| Crystal | System | Method | Remark | Result |
|---|---|---|---|---|
| amorphous MoO3 with 4.1 OH per nm² (a model of molybdenum's native oxide), carrying the product of Ru(dmbd)(CO)3 → Ru(dmbd)(CO)2* + CO | reaction Ru(dmbd)(CO)2* + H2 → RuH(CO)2(dmbd·H)*, lateral cell area: 1.46 nm² | optB88-vdW//r2SCAN+rVV10 | not checked against measurements; one patch of a glass that a learned potential made; the precursor's own reaction is doubtful | ΔE_rxn (separated reactants → adsorbed products) -0.35 eV |
| clean W(110) | reaction C7H18NSi* → CH2* + C6H16NSi* at a full inhibitor layer of (diethylamino)trimethylsilane (bound by SiMe3(NEt2) → SiC7H18N* + ½ H2; 2.0 per nm²), lateral cell area: 1.48 nm² | transition-state theory on optB88-vdW//r2SCAN+rVV10 | r2SCAN+rVV10 missed its lab check on layers' densities and losses; the products may lie far above their lowest places; with estimated vibrations | log kb (base 10, backward reaction, s⁻¹) at 250 °C 8.2 |